Task: estimate the ωB97M-V//ωB97X-D3(BJ) result for the reactant complex of the gas-phase oxidative addition Ru(CO)3 + SiH2Cl2 → Ru(SiH2Cl)Cl(CO)3 (singlet) (remark: not checked against measurements).
Answer: H_rel (298 K, separated reactants as zero) -66.5 kJ/mol

Q: What does r2SCAN-D4//ωB97X-D3(BJ) give for the product complex of the gas-phase abstraction NbCl5 + SiH3 → NbCl4 + SiH3Cl (doublet) (remark: not checked against measurements)?
A: The H_rel (298 K, separated reactants as zero) is -151.1 kJ/mol.

Q: What does PW6B95-D3(BJ)//ωB97X-D3(BJ) give for the AlCl3·HN(CH3)2 adduct preceding gas-phase protolysis to Al(N(CH3)2)Cl2 and HCl (2S+1 = 1) (remark: not checked against measurements)?
A: The H_rel (298 K, separated reactants as zero) is -177.6 kJ/mol.

Q: What does PBE0-D3(BJ)//ωB97X-D3(BJ) give for the reactant complex of the gas-phase ligand exchange Ir(acac)(CO)2 + Al(C2H5)3 → Ir(C2H5)(CO)2 + Al(C2H5)2(acac) (singlet; acac: acetylacetonate) (remark: not checked against measurements)?
A: The H_rel (298 K, separated reactants as zero) is -50.5 kJ/mol.

Task: estimate the ωB97M-V//ωB97X-D3(BJ) result for the pre-reactive complex in the gas-phase reaction of MoO2Br2 with SiH(OSiH3)3 to give MoH(O)2Br and SiBr(OSiH3)3 (singlet; second reactant: a molecular model of a hydride; surface modeled: silica) (remark: not checked against measurements).
Answer: H_rel (298 K, separated reactants as zero) -30.2 kJ/mol

Task: estimate the PW6B95-D3(BJ)//ωB97X-D3(BJ) result for the reactant complex of the gas-phase oxidative addition Rh(C2H4)Cp + CH3CH2I → Rh(C2H4)(C2H5)CpI (singlet) (remark: not checked against measurements).
Answer: H_rel (298 K, separated reactants as zero) -92.7 kJ/mol

Q: What does PBE0-D3(BJ)//ωB97X-D3(BJ) give for the product complex for the gas-phase silylation reaction InF3 + Si2H6 → In(SiH3)F2 + SiH3F (2S+1 = 1) (remark: not checked against measurements)?
A: The H_rel (298 K, separated reactants as zero) is -182.6 kJ/mol.

Q: What does ωB97M-V//ωB97X-D3(BJ) give for the pre-reactive complex in the gas-phase reaction of C6H5NH2 with SiF(OSiH3)3 to give HF and Si(OSiH3)3(NHC6H5) (singlet; second reactant: a molecular model of a fluoride; surface modeled: silica) (remark: not checked against measurements)?
A: The H_rel (298 K, separated reactants as zero) is -34.0 kJ/mol.

Task: estimate the r2SCAN-D4//ωB97X-D3(BJ) result for the complex of IrClF5 with AlCl2F formed when IrF6 and AlCl3 exchange ligands in the gas phase (multiplicity = 4) (remark: not checked against measurements; strong spin-orbit coupling is left out).
Answer: H_rel (298 K, separated reactants as zero) -134.1 kJ/mol

Task: estimate the PBE0-D3(BJ)//ωB97X-D3(BJ) result for the complex of RhI(PF3)2 with AlClI2 formed when RhCl(PF3)2 and AlI3 exchange ligands in the gas phase (2S+1 = 1) (remark: not checked against measurements).
Answer: H_rel (298 K, separated reactants as zero) -220.0 kJ/mol

Task: estimate the PW6B95-D3(BJ)//ωB97X-D3(BJ) result for the complex of Nb(CH3)Br4 with Al(CH3)2Br formed when NbBr5 and Al(CH3)3 exchange ligands in the gas phase (2S+1 = 1) (remark: not checked against measurements).
Answer: H_rel (298 K, separated reactants as zero) -119.2 kJ/mol

Task: estimate the r2SCAN-D4//ωB97X-D3(BJ) result for the entrance-channel complex of the gas-phase NbF5 + SiH(CH3)3 → NbHF4 + SiF(CH3)3 exchange reaction (2S+1 = 1) (remark: not checked against measurements).
Answer: H_rel (298 K, separated reactants as zero) -37.5 kJ/mol

Q: What does PBE0-D3(BJ)//ωB97X-D3(BJ) give for the product complex of the gas-phase protolysis Cu(Me-amd) + CH3OH → Cu(CH3O) + HMe-amd (singlet; HMe-amd: N,N'-dimethylacetamidine, Me-amd: N,N'-dimethylacetamidinate) (remark: not checked against measurements)?
A: The H_rel (298 K, separated reactants as zero) is -139.9 kJ/mol.

Q: What does PBE0-D3(BJ)//ωB97X-D3(BJ) give for the reactant complex of the gas-phase reaction HfI4 + SiH(NH2)3 → HfHI3 + SiI(NH2)3 (singlet; second reactant: a molecular model of a hydride on nitride; surface modeled: silicon nitride) (remark: not checked against measurements)?
A: The H_rel (298 K, separated reactants as zero) is -94.5 kJ/mol.

Q: What does PW6B95-D3(BJ)//ωB97X-D3(BJ) give for the reactant complex of the gas-phase reaction Hf(CH3O)3Cp + cyclo[OSiH2OSiH2OSiH2] → Hf(OSiH2OSiH2OSiH2(cyclo[CHCHCHCHCH]))(CH3O)3 (singlet; second reactant: a molecular model of a siloxane ring of three Si; surface modeled: silica) (remark: not checked against measurements)?
A: The H_rel (298 K, separated reactants as zero) is -61.3 kJ/mol.

Q: What does r2SCAN-D4//ωB97X-D3(BJ) give for the reactant complex of the gas-phase ligand exchange ScCp2Cl + BH3 → ScHCp2 + BH2Cl (2S+1 = 1) (remark: not checked against measurements)?
A: The H_rel (298 K, separated reactants as zero) is -77.7 kJ/mol.

Q: What does r2SCAN-D4//ωB97X-D3(BJ) give for the reactant complex of the gas-phase abstraction Rh(C2H4)2(acac) + CH3 → Rh(CH3C(O)CHC(CH2)O)(C2H4)2 + CH4 (doublet; acac: acetylacetonate) (remark: not checked against measurements)?
A: The H_rel (298 K, separated reactants as zero) is -55.0 kJ/mol.

Task: estimate the ωB97M-V//ωB97X-D3(BJ) result for the reactant complex of the gas-phase ligand exchange Ru(dmpd)2 + Al(CH3)3 → Ru(dmpd)(CH3) + Al(dmpd)(CH3)2 (singlet; dmpd: 2,4-dimethylpentadienyl) (remark: not checked against measurements).
Answer: H_rel (298 K, separated reactants as zero) -34.2 kJ/mol

Task: estimate the r2SCAN-D4//ωB97X-D3(BJ) (ωB97X-V for some structures) result for the reactant complex of the gas-phase oxidative addition MoCp(CO)(NO) + Si2H6 → Mo(SiH3)2Cp(CO)(NO) (2S+1 = 1) (remark: not checked against measurements).
Answer: H_rel (298 K, separated reactants as zero) -161.4 kJ/mol

Q: What does ωB97M-V//ωB97X-D3(BJ) give for the reactant-side complex on the gas-phase abstraction pathway from TiBr4 + H to TiBr3 + HBr (spin-1/2 state) (remark: not checked against measurements)?
A: The H_rel (298 K, separated reactants as zero) is 1.6 kJ/mol.

Task: estimate the ωB97M-V//ωB97X-D3(BJ) result for the reactant complex of the gas-phase oxidative addition Rh(acac) + HCl → RhH(acac)Cl (triplet; acac: acetylacetonate) (remark: not checked against measurements; a ground state's spin is unsure).
Answer: H_rel (298 K, separated reactants as zero) -56.5 kJ/mol

Task: estimate the PBE0-D3(BJ)//ωB97X-D3(BJ) result for the initial complex formed between MoCl4 and SiH2 in the gas phase en route to the insertion product Mo(SiH2Cl)Cl3 (spin triplet) (remark: not checked against measurements).
Answer: H_rel (298 K, separated reactants as zero) -114.3 kJ/mol

Q: What does PBE0-D3(BJ)//ωB97X-D3(BJ) give for the pre-reaction adduct in the vapor-phase ligand substitution TiCl4 + SiH3N(CH3)2 → Ti(N(CH3)2)Cl3 + SiH3Cl (2S+1 = 1) (remark: not checked against measurements)?
A: The H_rel (298 K, separated reactants as zero) is -43.7 kJ/mol.

Task: estimate the r2SCAN-D4//ωB97X-D3(BJ) result for the reactant complex of the gas-phase insertion SiCl(CH3)3 + SiH2 → CH3SiH2SiCl(CH3)CH3 (singlet) (remark: not checked against measurements).
Answer: H_rel (298 K, separated reactants as zero) -55.1 kJ/mol